Computed values

| compound | symmetry | system | measured | functional | remark | result |
|---|---|---|---|---|---|---|
| (11-20)-oriented rhombohedral ordered AlP0.8As0.2 surface | R3m, No. 160 | 3.9 Å film | - | DFT-LDA | doubtful: it includes the strain energy of another functional's geometry | E_surf 0.9 J m⁻² |
| (0 0 1)-oriented rock-salt lead sulfide surface | Fm-3m, No. 225 | 17.5 Å film | PbS (Fm-3m): ionisation energy = 5 eV (photoemission threshold) | HSE06@PBE | - | IP 4.5 eV |
| hexagonal Mg3La3TlGa2 intermetallic | P-6, No. 174 | - | - | PET-OMat-S (machine-learned potential) | - | formation energy per atom -0.4 eV/atom |
| LaBi3 | Pm-3m | - | - | DFT (PBEsol) | - | maximum zone-centre vibrational frequency of the computational cell 103.7 1/cm |
| NbTi3Si4 | Pmmm | neutral Si-on-Ti antisite (site 2 of 3), 32-atom cell, from the pure elements | - | PET-OMat-S (machine-learned potential) | - | energy of formation 1.5 eV |
| Cd5STe4 | R3m | (11-20) surface, 4.6 Å film | - | SCAN | - | CBM depth below vacuum 3.5 eV |
| (10-10)-oriented wurtzite aluminum arsenide surface | - | 14.0 Å film | - | PET-MAD-S 1.6 (machine-learned potential) | - | E_surf 0.7 J m⁻² |
| monoclinic As6B5Ga | Cm, No. 8 | neutral As-site vacancy (V_As) (site 4 of 6), 36-atom cell | - | DFT (PBE) | - | mean outward displacement of first-shell atoms from the defect site 0.271 angstrom; maximum host-atom displacement 0.358 angstrom |
| Fe2Se3O9 | P63/m | neutral H interstitial, 28-atom cell | - | WC | not the ground state | net spin magnetization integrated over the cell 19 μ_B; maximum spin magnetic moment on a single atom 3.880 μ_B |
| Ni2Si | Pnma | - | - | WC | - | near-Fermi-level density of states (DOS, window half-width ≈ 0.4 eV) 0.425 states/eV per atom |
| (11-20)-oriented trigonal ordered CdSe0.5Te0.5 surface | P3m1, No. 156 | 4.5 Å film | - | DFT (PBEsol) | - | CBM depth below vacuum 3.5 eV |
| tetragonal HfO2 (hafnium oxide) | P42/nmc, No. 137 | (1 0 0) slab, 8.9 Å film | HfO2 (phase not stated): band gap = 5.6 eV (approximate, gate dielectric) | PBE0@PBE | - | computed E_gap 5.6 eV |